Calculated properties

At the ωB97M-V//r²SCAN+rVV10 level, the reaction Ga* + 3 F* + Al(CH3)3(g) → Ga vacancy + GaF2(CH3)(g) + AlF(CH3)2(g) at a top Ga atom (originally bonded to 6 F) on GaF3(01-12) at its sixfold site (2.01 nm² cell) (remark: r2SCAN+rVV10 missed its lab check on which materials etch) shows an energy of the overall reaction per atom removed of 2.75 eV. According to HSE06-D3(BJ)//r²SCAN+rVV10, the etch reaction CoCl2(s) + pyridine(g) → CoCl2(py)(g) (py = pyridine) of bulk CoCl2 (R-3m) (remark: only r2SCAN+rVV10 has a lab check's verdict) has an energy of the overall reaction per atom removed of 0.97 eV. According to RPBE//r²SCAN+rVV10, the reaction Zn* + 2 F* + Hdmae(g) → Zn vacancy + ZnF(dmae)(g) + HF(g) (dmae = 2-dimethylaminoethoxide) at a top Zn atom (originally bonded to 4 F and 1 O) on fluorine-passivated wurtzite ZnO(10-10) with 11.9 fluorine atoms per nm² (cell area 1.34 nm²) (remark: r2SCAN+rVV10 missed its lab check on which materials etch; the surface is metastable, as it has a lower form) has an energy of the overall reaction per atom removed of 1.37 eV. According to r²SCAN+rVV10, the reaction Y* + 3 F* + Al(CH3)3(g) → Y vacancy + YF2(CH3)(g) + AlF(CH3)2(g) at a top Y atom (originally bonded to 8 F) on YF3 surface with (010) orientation (cell area 1.66 nm²) (remark: this method missed its lab check on which materials etch) has an energy of the overall reaction per atom removed of 7.13 eV. According to HSE06-D3(BJ)//r²SCAN+rVV10, the etch reaction ZrF4(s) + 4 HI(g) → ZrI4(g) + 4 HF(g) of ZrF4(s) (C2/c) (remark: only r2SCAN+rVV10 has a lab check's verdict) has an energy of the overall reaction per atom removed of 3.02 eV. According to ωB97M-V//r²SCAN+rVV10, the reaction Ga* + 3 F* + 2 SiI4(g) → Ga vacancy + GaFI2(g) + 2 SiFI3(g) at a top Ga atom (originally bonded to 3 F and 2 O) on β-Ga2O3(010) slab with a fluorinated surface holding 11.6 F per nm² (cell area 1.37 nm²) (remark: r2SCAN+rVV10 missed its lab check on which materials etch; the surface is metastable, as it has a lower form) has an energy of the overall reaction per atom removed of 2.56 eV. According to rev-vdW-DF2//r²SCAN+rVV10, the etch reaction Cu(s) + 2 HCl(g) + PMe3(g) → CuCl2(PMe3)(g) + H2(g) of crystalline Cu (Fm-3m) (remark: only r2SCAN+rVV10 has a lab check's verdict) has an energy of the overall reaction per atom removed of -0.32 eV. According to RPBE//r²SCAN+rVV10, the reaction Zr* + 4 F* + SiCl4(g) → Zr vacancy + ZrF3Cl(g) + SiFCl3(g) at a top Zr atom (originally bonded to 6 F) on β-ZrF4(-111) surface (cell area 1.80 nm²) (remark: r2SCAN+rVV10 missed its lab check on which materials etch) has an energy of the overall reaction per atom removed of 0.30 eV. At the rev-vdW-DF2//r²SCAN+rVV10 level, the reaction Al* + 3 F* + C2H6(g) → Al vacancy + AlF2(C2H5)(g) + HF(g) at a top Al atom (originally bonded to 3 O and 3 F) on fluorinated (0001)-oriented alpha-phase Al2O3, fluorine areal density 15.3×10¹⁴ cm⁻² (cell area 1.37 nm²) (remark: r2SCAN+rVV10 missed its lab check on which materials etch) shows an energy of the overall reaction per atom removed of 5.76 eV. At the RPBE//r²SCAN+rVV10 level, the reaction Zn* + 2 F* + 2 CO(g) → Zn vacancy + ZnF2(CO)2(g) at a top Zn atom (originally bonded to 5 F) on ZnF2 surface with (110) orientation (cell area 1.65 nm²) (remark: not checked against measurements) shows an energy of the overall reaction per atom removed of 1.70 eV. According to ωB97M-V//r²SCAN+rVV10, the reaction Sn* + 4 F* + 2 Hhfac(g) → Sn vacancy + SnF2(hfac)2(g) + 2 HF(g) at a top Sn atom (originally bonded to 6 F) on SnF4 surface with (001) orientation (cell area 1.65 nm²) (remark: r2SCAN+rVV10 missed its lab check on which materials etch) has an energy of the overall reaction per atom removed of 3.50 eV. At the HSE06-D3(BJ)//r²SCAN+rVV10 level, the reaction Hf* + 4 Htfac(g) → Hf vacancy holding 4 H + Hf(tfac)4(g) (tfac = trifluoroacetylacetonate) at a top Hf atom (originally bonded to 6 O) on clean m-HfO2(-111) (cell area 1.31 nm²) (remark: r2SCAN+rVV10 missed its lab check on which materials etch) shows an energy of the overall reaction per atom removed of -2.31 eV.